Calculated properties

We ran hybrid DFT (HSE06) on rhombohedral Al4C3 [R-3m, No. 166] (+1.5% equibiaxial strain in (0001)) and found that its calculated VBM–CBM gap is 2.19 eV. Experiment gives unstrained Al4C3 (R-3m) a band gap of 2.0 eV (approximate value).
We ran DFT (r2SCAN) on zinc-blende GaAs [F-43m] (+1.2% biaxial strain in the (110) plane) and found that its elastic strain energy is 3.294 meV/atom and its average in-plane normal stress (+ tensile, − compressive) is 1.887 GPa.
We ran SevenNet-0 (machine-learned potential) on NaCl-type AsLa and found that its VRH shear modulus G is 26.45 GPa, its E_VRH is 69.57 GPa, its elastic constant C11 is 128.0 GPa, its elastic constant C12 is 30.24 GPa, its elastic constant C44 is 17.09 GPa and its Poisson's ratio from the Hill-averaged bulk and shear moduli is 0.315.
When Sr2H2ClBr [P4mm] is calculated with HSE06@PBE, the calculated VBM–CBM gap is 5.05 eV.